Calculated properties

Q: What does HSE06 on r2SCAN+rVV10 geometries give for germanium-doped ZrO$_2$ in the polar Pca2_1 phase, Ge on 6.25% of cation sites ((111) film, -1% biaxial strain, Zr$_{30}$Ge$_2$O$_{64}$ SQS cell, homogeneous polarization switching via Pbcm with O crossing the cation planes) (remark: not checked against measurements)?
A: The barrier height for polarization switching is 174.2 meV per formula unit.

Task: estimate the r2SCAN result for polar orthorhombic ZrO$_2$ (space group Pca2_1) with 12.5% of the cations replaced by La and 6.25% of the anions replaced by F (stress-free, one Zr$_{28}$La$_4$O$_{60}$F$_4$ SQS, most favourable unconstrained ferroelectric reversal path identified in a cell of 32 f.u.) (remark: not checked against measurements).
Answer: barrier height for polarization switching 37.8 meV per formula unit

Task: estimate the r2SCAN result for Ca and Ti co-doped wurtzite GaN (8.33% and 8.33% of cation sites, respectively) (stress-free, one Ga$_{40}$Ca$_4$Ti$_4$N$_{48}$ SQS, most favourable unconstrained ferroelectric reversal path identified in a cell of 48 f.u.) (remark: not checked against measurements).
Answer: barrier height for polarization switching 86.9 meV per formula unit

Task: estimate the LDA result for orthorhombic Pca2_1 ZrO$_2$:Ce with Ce on 6.25% of cation sites and the dopants put into adjacent cation planes in turn, the planes normal to the polar phase's c axis (no applied stress, Zr$_{30}$Ce$_2$O$_{64}$ supercell, polarity inversion in 32 f.u. via the lowest-energy unconstrained route found) (remark: not checked against measurements; its saddle is one of uniform reversal).
Answer: barrier height for polarization switching 20.9 meV per formula unit

Q: What does r2SCAN+rVV10 give for Lu-doped wurtzite Al$_{0.67}$Sc$_{0.33}$N with Lu on 12.5% of cation sites (stress-free, single Al$_{26}$Sc$_{16}$Lu$_6$N$_{48}$ special quasirandom structure, collective polarization reversal through the hexagonal-BN-like intermediate) (remark: not checked against measurements)?
A: The barrier height for polarization switching is 70.7 meV per formula unit, the total energy change on polarization reversal with the dopant configuration frozen is 5.1 meV per formula unit and the half the switched polarization along c is 94.4 μC/cm².

Task: estimate the r2SCAN result for wurtzite GaN with Zn on 16.7% of the cation sites and Hf on 16.7% of the cation sites (stress-free, one quasi-random Ga32Zn8Hf8N48 cell, uniform polarization reversal through the layered hexagonal structure) (remark: not checked against measurements).
Answer: barrier height for polarization switching 290.1 meV per formula unit, total energy change on polarization reversal with the dopant configuration frozen -3.6 meV per formula unit and half the switched polarization along c 122.9 μC/cm²

Task: estimate the HSE06 on r2SCAN+rVV10 geometries result for w-AlN:(Be,O) with Be substituting 8.33% of cations and O substituting 8.33% of anions (stress-free, single Al$_{44}$Be$_4$N$_{44}$O$_4$ special quasirandom structure, collective polarization reversal through the hexagonal-BN-like intermediate) (remark: not checked against measurements).
Answer: barrier height for polarization switching 220.1 meV per formula unit

Task: estimate the HSE06 on r2SCAN+rVV10 geometries result for wurtzite AlN with germanium substituted on 12.5% of cation sites and a compensating cation-vacancy concentration of 4.17% of cation sites (stress-free, single Al$_{40}$Ge$_6$N$_{48}$ special quasirandom structure, collective polarization reversal through the hexagonal-BN-like intermediate) (remark: not checked against measurements).
Answer: barrier height for polarization switching 225.2 meV per formula unit